DFT results

Task: estimate the r2SCAN result for an O atom (neighbours Zn at 1.92 Å (which has 4 O), In at 2.08 Å (5 O), In at 2.08 Å (5 O); 3.91 Å from the defect) at an O vacancy (charge 0; the missing O was bonded to 2 In and 2 Zn; nearest metals In at 1.4 Å, Zn at 1.8 Å, In at 2.4 Å, Zn at 2.8 Å and In at 3.8 Å) in amorphous InGaZnO4 (remark: not checked against measurements; a learned potential made the glass; with the core hole its sign may differ).
Answer: initial-state oxygen 1s core-electron binding energy minus its mean value in the film without defects -0.48 eV and initial-state O 1s core-level shift (CLS) from the same atom's binding energy in the pristine structure -0.59 eV

Task: estimate the r2SCAN result for an O atom (bonded to 2 Ga and 1 Zn; 3.71 Å from the defect) at interstitial H (charge -1; as H on metal; nearest metals Zn at 1.6 Å, Ga at 1.8 Å, Zn at 2.8 Å, Zn at 2.9 Å and Ga at 2.9 Å) in amorphous In-Ga-Zn oxide (In:Ga:Zn = 1:3:2) (remark: not checked against measurements; a learned potential made the glass; usually not the lowest form at this charge; without the cell's charged background, about 0.2 eV higher per unit of positive charge; with the core hole its sign may differ).
Answer: initial-state oxygen 1s core-electron binding energy minus its mean value in the film without defects -0.26 eV and initial-state O 1s core-level shift (CLS) from the same atom's binding energy in the pristine structure 0.20 eV

Q: What does r2SCAN give for an O atom (bonded to 4 In; 3.81 Å from the defect) at an O vacancy holding one H (charge +1; as H on metal; the missing O was bonded to 3 In and 1 Ga; nearest metals Ga at 2.0 Å, In at 2.3 Å, In at 2.4 Å, In at 2.5 Å and In at 2.9 Å) in amorphous multicomponent oxide with In, Ga and Zn cations in a mole ratio of 3:1:1 (remark: not checked against measurements; a learned potential made the glass; without the cell's charged background, about 0.2 eV higher per unit of positive charge; with the core hole its sign may differ)?
A: The initial-state oxygen 1s core-electron binding energy minus its mean value in the film without defects is 0.17 eV and the initial-state O 1s core-level shift (CLS) from the same atom's binding energy in the pristine structure is 0.14 eV.

Task: estimate the r2SCAN result for an O atom (bonded to 3 Ga; 3.00 Å from the defect) at an O vacancy holding one H (charge +1; as H on metal; the missing O was bonded to 3 Ga; nearest metals Ga at 2.0 Å, Ga at 2.4 Å, Ga at 2.5 Å, Ga at 3.1 Å and Zn at 3.5 Å) in amorphous gallium-zinc oxide (5:1 Ga:Zn) (remark: not checked against measurements; a learned potential made the glass; without the cell's charged background, about 0.2 eV higher per unit of positive charge; with the core hole its sign may differ).
Answer: initial-state oxygen 1s core-electron binding energy minus its mean value in the film without defects 0.05 eV and initial-state O 1s core-level shift (CLS) from the same atom's binding energy in the pristine structure 0.08 eV

Q: What does r2SCAN give for an O atom (bonded to 1 In, 1 Ga and 2 Zn; 3.61 Å from the defect) at interstitial H (charge -1; as a hydroxyl; nearest metals Zn at 2.6 Å, Zn at 2.6 Å, Ga at 2.6 Å, Ga at 2.6 Å and In at 2.9 Å) in amorphous multicomponent oxide with In, Ga and Zn cations in a mole ratio of 1:1:2 (remark: not checked against measurements; a learned potential made the glass; metals trap two of the electrons, and in HSE06 such forms are almost never as stable as charge +1; includes a lasting rearrangement of the glass; without the cell's charged background, about 0.2 eV higher per unit of positive charge; with the core hole its sign may differ)?
A: The initial-state oxygen 1s core-electron binding energy minus its mean value in the film without defects is -0.02 eV and the initial-state O 1s core-level shift (CLS) from the same atom's binding energy in the pristine structure is -0.15 eV.

Task: estimate the r2SCAN result for an O atom (bonded to 4 Ga; 3.06 Å from the defect) at an O vacancy (charge 0; the missing O was bonded to 3 Ga; nearest metals Ga at 1.3 Å, Ga at 1.8 Å, Ga at 1.9 Å, Ga at 3.2 Å and Ga at 3.4 Å) in amorphous-phase Ga2O3 (remark: not checked against measurements; a learned potential made the glass; includes a lasting rearrangement of the glass; with the core hole its sign may differ).
Answer: initial-state oxygen 1s core-electron binding energy minus its mean value in the film without defects 0.03 eV and initial-state O 1s core-level shift (CLS) from the same atom's binding energy in the pristine structure -0.57 eV

Task: estimate the r2SCAN result for an O atom (bonded to 3 In; to 3 In and 1 Ga without the defect; 2.71 Å from the defect) at an O vacancy (charge 0; the missing O was bonded to 2 In and 2 Ga; nearest metals Ga at 1.5 Å, Ga at 1.7 Å, In at 2.3 Å, In at 2.4 Å and Ga at 3.4 Å) in amorphous multicomponent oxide with In, Ga and Zn cations in a mole ratio of 4:1:1 (remark: not checked against measurements; a learned potential made the glass; the structure isn't a minimum in HSE06; with the core hole its sign may differ).
Answer: initial-state oxygen 1s core-electron binding energy minus its mean value in the film without defects 0.36 eV and initial-state O 1s core-level shift (CLS) from the same atom's binding energy in the pristine structure 0.03 eV

Task: estimate the r2SCAN result for an O atom (bonded to 1 In and 3 Zn; 2.67 Å from the defect) at interstitial H (charge -1; as H on metal; nearest metals Zn at 1.6 Å, Zn at 1.9 Å, In at 2.9 Å, Zn at 3.0 Å and Zn at 3.0 Å) in amorphous In-Zn oxide (In:Zn = 1:3) (remark: not checked against measurements; a learned potential made the glass; usually not the lowest form at this charge; without the cell's charged background, about 0.2 eV higher per unit of positive charge; with the core hole its sign may differ).
Answer: initial-state oxygen 1s core-electron binding energy minus its mean value in the film without defects -0.02 eV and initial-state O 1s core-level shift (CLS) from the same atom's binding energy in the pristine structure -0.04 eV

Q: What does r2SCAN give for an O atom (bonded to 4 In; 3.05 Å from the defect) at interstitial H (charge -1; as a hydroxyl; nearest metals In at 2.6 Å, In at 2.6 Å, Zn at 2.7 Å, In at 2.7 Å and In at 2.9 Å) in amorphous indium-zinc oxide (1:1 In:Zn) (remark: not checked against measurements; a learned potential made the glass; it may ionize in a larger cell; metals trap two of the electrons, and in HSE06 such forms are almost never as stable as charge +1; without the cell's charged background, about 0.2 eV higher per unit of positive charge; with the core hole its sign may differ)?
A: The initial-state oxygen 1s core-electron binding energy minus its mean value in the film without defects is 0.30 eV and the initial-state O 1s core-level shift (CLS) from the same atom's binding energy in the pristine structure is -0.04 eV.

Task: estimate the r2SCAN result for an O atom (bonded to 4 Zn; 3.59 Å from the defect) at an O vacancy holding two H (charge +2; as one H on metal and a hydroxyl; the missing O was bonded to 1 In and 3 Zn; nearest metals Zn at 1.9 Å, Zn at 2.2 Å, In at 2.3 Å, Zn at 2.8 Å and Zn at 3.1 Å) in amorphous indium-zinc oxide (1:5 In:Zn) (remark: not checked against measurements; a learned potential made the glass; without the cell's charged background, about 0.2 eV higher per unit of positive charge; with the core hole its sign may differ).
Answer: initial-state oxygen 1s core-electron binding energy minus its mean value in the film without defects 0.24 eV and initial-state O 1s core-level shift (CLS) from the same atom's binding energy in the pristine structure 0.07 eV

Task: estimate the r2SCAN result for an O atom (bonded to 2 In, 1 Ga and 1 Zn; to 1 In, 1 Ga and 1 Zn without the defect; 3.11 Å from the defect) at interstitial H (charge -1; as a hydroxyl; nearest metals Zn at 2.3 Å, Ga at 2.4 Å, Zn at 2.9 Å, In at 2.9 Å and Ga at 3.0 Å) in amorphous In-Ga-Zn oxide (In:Ga:Zn = 1:2:1) (remark: not checked against measurements; a learned potential made the glass; metals trap two of the electrons, and in HSE06 such forms are almost never as stable as charge +1; includes a lasting rearrangement of the glass; without the cell's charged background, about 0.2 eV higher per unit of positive charge; with the core hole its sign may differ).
Answer: initial-state oxygen 1s core-electron binding energy minus its mean value in the film without defects -0.08 eV and initial-state O 1s core-level shift (CLS) from the same atom's binding energy in the pristine structure 0.34 eV

Task: estimate the r2SCAN result for an O atom (bonded to 3 In and 1 Zn; 2.57 Å from the defect) at interstitial H (charge +1; as a hydroxyl; nearest metals Zn at 2.5 Å, Zn at 2.5 Å, In at 2.7 Å, In at 2.9 Å and Zn at 3.1 Å) in amorphous In-Zn oxide (In:Zn = 1:2) (remark: not checked against measurements; a learned potential made the glass; includes a lasting rearrangement of the glass; without the cell's charged background, about 0.2 eV higher per unit of positive charge; with the core hole its sign may differ).
Answer: initial-state oxygen 1s core-electron binding energy minus its mean value in the film without defects 0.07 eV and initial-state O 1s core-level shift (CLS) from the same atom's binding energy in the pristine structure -0.04 eV